Calculated properties

amorphous Al2O3 with 7.2 OH per nm², hexanethiol adsorbed, 1.11 nm² cell / r2SCAN+rVV10 (remark: not checked against measurements; crowded by its periodic images; one patch of a glass that a learned potential made; the slab has a lower form) / energy change on adsorption of the intact molecule (negative if bound) -1.18 eV
TiN(100) (clean surface), TiCl4 adsorbed on a full inhibitor layer of acetylacetone (enol) (bound by Hacac → C5H7O2* + ½ H2; 3.4 per nm²), 1.78 nm² surface unit cell / r2SCAN+rVV10 (remark: not checked against measurements; the adsorbed precursor is ionized, so this holds only at about one per cell) / energy change on adsorption of the intact molecule (negative if bound) -1.01 eV
amorphous Si3N4 with 4.3 NH2 and 4.3 NH per nm², (1-ethyl-1,4-cyclohexadiene)(ethylbenzene)ruthenium adsorbed on a full inhibitor layer of acetic acid (bound by AcOH + NH2* → C2H3O2* + NH3; 4.3 per nm²), 1.16 nm² cell / HSE06-D3(BJ)//r2SCAN+rVV10 (remark: not checked against measurements; crowded by its periodic images; one patch of a glass that a learned potential made; the slab has a lower form) / energy change on adsorption of the intact molecule (negative if bound) -0.96 eV
amorphous InGaZnO₄ with 6.9×10¹⁴ OH/cm², tricarbonyl(trimethylenemethane)ruthenium adsorbed, 1.16 nm² surface unit cell / ωB97M-V//r2SCAN+rVV10 (remark: not checked against measurements; one patch of a glass that a learned potential made; the slab has a lower form) / energy change on adsorption of the intact molecule (negative if bound) -0.80 eV
bare Cu(110), HfCl4 adsorbed, 1.08 nm² cell / rev-vdW-DF2//r2SCAN+rVV10 (remark: this method missed its lab check on desorption) / energy change on adsorption of the intact molecule (negative if bound) -1.79 eV
amorphous HfO₂ with 6.7×10¹⁴ OH/cm², isopropanol adsorbed, 1.19 nm² surface unit cell / ωB97M-V//r2SCAN+rVV10 (remark: not checked against measurements; one patch of a glass that a learned potential made) / energy change on adsorption of the intact molecule (negative if bound) -1.31 eV
clean W(110), HfCl4 adsorbed on a full inhibitor layer of 1,2,4-triazole (bound by triazole → C2H3N3*; 2.7 per nm²), less one molecule per cell,, 1.48 nm² surface unit cell / optB88-vdW//r2SCAN+rVV10 (remark: not checked against measurements) / energy change on adsorption of the intact molecule (negative if bound) -3.03 eV
amorphous SiO2 with 4.1 OH per nm², H2O adsorbed on a full inhibitor layer of 2,2,6,6-tetramethyl-3,5-heptanedione (enol) (bound by Hthd + OH* → C11H19O2* + H2O; 1.4 per nm²), 1.45 nm² cell / HSE06-D3(BJ)//r2SCAN+rVV10 (remark: r2SCAN+rVV10 missed its lab check on layers' densities and losses; one patch of a glass that a learned potential made; the reference surface relaxed to a lower form; the slab has a lower form) / energy change on adsorption of the intact molecule (negative if bound) -0.37 eV
clean Mo(110), bis(ethylbenzene)molybdenum adsorbed on a full inhibitor layer of acetic acid (bound by AcOH → C2H3O* + O* + ½ H2; 3.9 per nm²), 1.54 nm² surface unit cell / rev-vdW-DF2//r2SCAN+rVV10 (remark: not checked against measurements; its electronic state is in doubt) / energy change on adsorption of the intact molecule (negative if bound) -1.10 eV
amorphous TiO₂ with 4.1×10¹⁴ OH/cm², bis(cyclopentadienyl)dihydridomolybdenum adsorbed, 1.46 nm² surface unit cell / HSE06-D3(BJ)//r2SCAN+rVV10 (remark: not checked against measurements; one patch of a glass that a learned potential made) / energy change on adsorption of the intact molecule (negative if bound) -1.59 eV
clean Ru(0001), bis(cyclopentadienyl)ruthenium adsorbed on a full inhibitor layer of butylphosphonic acid (bound by BuPO3H2 → PC4H10O3* + ½ H2; 5.7 per nm²), 1.57 nm² surface unit cell / optB88-vdW//r2SCAN+rVV10 (remark: not checked against measurements; the reference layer relaxed to a lower form) / energy change on adsorption of the intact molecule (negative if bound) -0.72 eV
hydroxylated (1̄11) surface of monoclinic ZrO₂, with 4.5 bridging OH groups per nm², tricarbonyl(trimethylenemethane)ruthenium adsorbed on a full inhibitor layer of aniline (bound by aniline + OH* → C6H6N* + H2O; 2.3 per nm²), 1.33 nm² surface unit cell / rev-vdW-DF2//r2SCAN+rVV10 (remark: not checked against measurements) / energy change on adsorption of the intact molecule (negative if bound) -0.71 eV